Within SOGGA, tetragonal RbMoPO5Cl (100) (space group P4/nmm, tetragonal) (film thickness 9.7 Å) (remark: doubtful: it includes the strain energy of another functional's geometry) is found to have a surface energy of 0.4 J/m2.

The (100) surface of PdAu (space group Pmma) (7.0 Å film) was studied in MACE-MPA-0 (machine-learned potential), where its surface energy equals 1.0 J/m2.

Within r2SCAN+D3(BJ), the (010) surface of Ca2RhGeSn (space group C2/m) (6.6 Å film) (remark: doubtful: it includes the strain energy of another functional's geometry) is found to have a surface energy of 1.3 J/m2.

Within r2SCAN meta-GGA, the (110) surface of B19 TiPt (space group Pmma) (5.9 Å film) is found to have a surface energy of 2.1 J/m2.

tetragonal Mg2CuInS4 (100) (space group I-42m, tetragonal) (film thickness 11.2 Å) was studied in r2SCAN meta-GGA, where its surface energy equals 1.2 J/m2.

Within MACE-MPA-0 (machine-learned potential), orthorhombic AgInTe2 (010) (space group Pna21, orthorhombic) (film thickness 9.1 Å) is found to have a surface energy of 0.2 J/m2.

The (10-10) surface of LaYP2 (space group R-3m) (10.6 Å film) was studied in GGA-PBEsol, where its surface energy equals 1.7 J/m2.

The (001) surface of MoSn2O6 (space group P42/mnm) (4.9 Å film) was studied in GGA-PBEsol (remark: doubtful), where its surface energy equals 1.3 J/m2.